Formula  Case  Functional  Remark  Quadrupole coupling C_Q of ¹¹⁵In [MHz]
amorphous InGaZnO4 with a low mass density of 4.75 g cm⁻³  In atom (bonded to 5 O and 1 H; to 6 O without the defect; 2.30 Å from the defect) at an O vacancy holding one H (charge -1; as H on metal; the missing O was bonded to 1 In, 2 Ga and 1 Zn; nearest metals Ga at 1.9 Å, Ga at 2.2 Å, In at 2.3 Å, Ga at 2.9 Å and Zn at 3.0 Å)  HSE06 on r2SCAN geometries  such values missed their lab check, which had only other elements; a learned potential made the glass; metals trap two of the electrons, and in HSE06 such forms are almost never as stable as charge +1  -230